Within mBEEF, CaWSe$_4$ [P2/c, monoclinic] (remark: doubtful: it includes the strain energy of another functional's geometry) is found to have a formation enthalpy of -0.68 eV atom⁻¹.

Within r²SCAN, MnPd$_5$Sb [P4/mmm, tetragonal] is found to have a formation enthalpy of -0.44 eV atom⁻¹.